{"formula": "ordered Hf0.5Ti0.5GeSi(100)", "sg": "C2", "case": "slab thickness = 6.6 Å", "xc": "PBE", "vacuum work function [eV]": 4.14}
{"formula": "TaSnS2Se2", "sg": "Pm", "case": "sheet, 1 layer", "xc": "PBEsol", "remark": "doubtful", "vacuum work function [eV]": 5.53}
{"formula": "Fe2B", "sg": "I4/mcm", "case": "(101) surface, 4.8 Å film", "xc": "PBEsol", "vacuum work function [eV]": 4.45, "measured": "Fe2B (I4/mcm): work function = 3.3 eV"}
{"formula": "B20 iron monosilicide(001)", "case": "slab thickness = 11.2 Å", "xc": "PBE", "remark": "doubtful", "vacuum work function [eV]": 4.56}
{"formula": "ordered Sb2Se0.5Te2.5(010)", "sg": "C2/m", "case": "slab thickness = 6.3 Å", "xc": "revPBE", "vacuum work function [eV]": 4.58}
{"formula": "NiAsP(010)", "sg": "Pca21", "case": "slab thickness = 5.6 Å", "xc": "PBEsol", "vacuum work function [eV]": 4.61}
{"formula": "NbC (columbium carbide)", "sg": "P63/mmc", "case": "(11-20) surface plane, slab thickness = 7.8 Å", "xc": "PBEsol", "vacuum work function [eV]": 3.79, "measured": "NbC (Fm-3m): work function = 4.02 eV (298 K)"}
{"formula": "NbMoN2(11-20)", "sg": "P-6m2", "case": "slab thickness = 5.8 Å", "xc": "PBE", "vacuum work function [eV]": 3.82}